Computed values

NaCuZrTe3(100) surface (Pnma), 22.1 Å thick film / SCAN+rVV10 / electron affinity (EA) 3.5 eV
Sr3Cu2O5 (Immm), (010) surface, 3.9 Å film / DFT-PBEsol / electron affinity (EA) 3.6 eV
Ba2CoN2, (001)-oriented film, about 13 Å thick, orientation given in the ordered crystal's axes, with carbon in place of the outermost nitrogen / DFT-PBEsol / electron affinity (EA) 2.2 eV
Cd4HgS2Se3(11-20) surface (R3m), 4.2 Å thick film / TASK / electron affinity (EA) 3.1 eV
InGeS3 (P-31m), two-dimensional crystal, 4 layers thick / r2SCAN+D3(BJ) / electron affinity (EA) 4.8 eV
In3P2Sb(110) surface (Cmc21), 4.2 Å thick film / DFT-HSE06 / electron affinity (EA) 3.2 eV
LaAuS2 (C2/m), (010) surface, 6.9 Å film / DFT-r2SCAN / electron affinity (EA) 3.3 eV
CdSiSb2, (110)-oriented film, approximately 9 Å thick, indexed in the unit cell of the ordered structure / DFT-PBEsol / electron affinity (EA) 4.4 eV
Hf2Pt2S3Se5 (Cm), sheet, 1 layer / r2SCAN+D3(BJ) (remark: doubtful) / electron affinity (EA) 5.0 eV
SrCo4Ge6, (001) film, about 8 Å thick (on the ordered crystal's own axes), with Si for the outermost Ge / DFT-HSE06 / electron affinity (EA) 4.3 eV
Na2PtS2(010) surface (Immm), 6.6 Å thick film / DFT-PBEsol / electron affinity (EA) 3.2 eV
AsSeCl (C2/m), two-dimensional crystal, 3 layers thick / PBEsol+D3 / electron affinity (EA) 4.6 eV
LaNbO4 (I41/a), (101) surface, 14.6 Å film / DFT-PBEsol / electron affinity (EA) 1.3 eV
HgZn4S3Se2(100) surface (Imm2), 5.9 Å thick film / DFT-PBEsol / electron affinity (EA) 4.1 eV
Lu2O2Se (lutetium oxyselenide) (P-3m1), (11-20) face, 5.6 Å thick film / TM / electron affinity (EA) 2.8 eV
CdI2 (cadmium(II) iodide), substitutional sulfur impurity at the iodine site (S_{I}) in a sheet, sublattice concentration 1/24 / HISS (remark: doubtful) / electron affinity (EA) 5.6 eV